Simulation summary

HISS gives O_i near the a-HfO2/a-InGaZnO4 interface (0.0 Å into the amorphous HfO2 from interface 1, bonded to 2 O at charge +2, bonded to 1 Ga + 1 Hf + 1 Zn at charge -2, Fermi level at the VBM of amorphous InGaZnO4, against O2 molecules) (remark: one site in one model; not checked against measurements) a formation energy for a defect charge of +1 of -1.15 eV.